Q: What does PBEsol on HSE06 geometries give for Be on Si's site next to interstitial F in 4H-SiC (P63mc) (4H polytype, charge 0, spin 1/2, on the hexagonal site of Si, about Cs symmetry, nucleus: C with 4 Si at 1.88 to 1.89 Å, 2.87 Å from the atom with the most spin, mean of 2 alike)?
A: The ¹³C isotropic hyperfine parameter a_iso is 9.28 MHz, the ¹³C anisotropic hyperfine parameter b (A∥ = a + 2b) is 4.68 MHz and the Voronoi atomic spin population ρ is 0.042 electrons.

Q: What does r2SCAN on HSE06 geometries give for Ru_C in cubic C (Fd3̄m) (charge -1, spin 1/2, about C3v symmetry, nucleus: C with 4 C at 1.49 to 1.55 Å, 2.7 Å from the atom with the most spin, mean of 3 alike) (remark: in a test radical the isotropic part was over 25% off the all-electron value)?
A: The ¹³C isotropic hyperfine parameter a_iso is 12.4 MHz and the ¹³C anisotropic hyperfine parameter b (A∥ = a + 2b) is 1.22 MHz.